Calculations on interstitial H at the interfaces of SiO$_2$ on both polar surfaces of GaN (3.4 Å from interface 2 into the amorphous SiO$_2$ layer, N-polar GaN(000$\bar{1}$) in contact with a-SiO$_2$, +1 charge state bonded to 1 O, -1 charge state bonded to 1 Ga) with DFT-HSE06 (remark: one site in one model; shallow levels aren't counted; includes a wider rearrangement of the stack) yield a most stable defect charge state with the Fermi energy at the valence-band maximum of GaN of 1 e and a stable charge state for the Fermi level at the GaN conduction band minimum of -1 e.
With HISS, we obtain for an N vacancy near the interface of pseudomorphic Al0.25Ga0.75N on GaN(0001) (1.6 Å into the GaN from interface 1, the Ga face, (0001), of GaN against Al0.25Ga0.75N) (remark: one site in one model; shallow levels aren't counted) a most stable defect charge state with the Fermi energy at the valence-band maximum of GaN of 3 e and a stable charge state for the Fermi level at the GaN conduction band minimum of -1 e.
Calculations on Al$_2$O$_3$/GaN(0001) interface with a nearby nitrogen vacancy (interface 1 (Al$_2$O$_3$ on Ga-polar GaN(0001)), 1.5 Å into the GaN) with TASK (remark: one site in one model; shallow levels aren't counted; the defect moves or rebonds away from this site; includes a wider rearrangement of the stack) yield a most stable defect charge state with the Fermi energy at the valence-band maximum of GaN of 3 e and a stable charge state for the Fermi level at the GaN conduction band minimum of -1 e.
Calculations on an N vacancy close to the Si$_3$N$_4$/GaN interface for the two polar orientations of GaN (Ga-face (0001) GaN/a-Si$_3$N$_4$ interface 1, site 1.2 Å into the Si$_3$N$_4$, bonded to 1 Ga + 2 Si) with DFT-r2SCAN (remark: one site in one model; shallow levels aren't counted) yield a most stable defect charge state with the Fermi energy at the valence-band maximum of GaN of 3 e and a stable charge state for the Fermi level at the GaN conduction band minimum of -1 e.
With TASK, we obtain for a Ga dangling bond back-bonded to three N atoms near the Al$_2$SiO$_5$/GaN(0001) interface (interface 1 (Al$_2$SiO$_5$ on Ga-polar GaN(0001)), 0.8 Å into the GaN) (remark: one site in one model; shallow levels aren't counted) a most stable defect charge state with the Fermi energy at the valence-band maximum of GaN of 1 e and a stable charge state for the Fermi level at the GaN conduction band minimum of 0.00 e.
With TASK, we obtain for interstitial H near the interface of pseudomorphic Al0.5Ga0.5N on GaN(0001) (5.3 Å into the GaN from interface 1, the Ga face, (0001), of GaN against Al0.5Ga0.5N, bonded to 1 N at charge +1, bonded to 3 Ga at charge -1) (remark: one site in one model; shallow levels aren't counted) a most stable defect charge state with the Fermi energy at the valence-band maximum of GaN of 1 e and a stable charge state for the Fermi level at the GaN conduction band minimum of -1 e.